Simulation summary

Zr31Nb2O67 glass / r²SCAN (remark: a learned potential made the glass) / static relative permittivity εr: 24.567
Hf16.4La13.9Zr5.3O64.3 glass / r²SCAN (remark: a learned potential made the glass) / static relative permittivity εr: 22.993